{"formula": "Na2PtO2", "sg": "Immm", "xc": "r2SCAN meta-GGA", "electron effective mass along a [m_0]": 0.55, "electron effective mass along the c axis [m_0]": 1.2, "electron m* (∥ b) [m_0]": 2.6}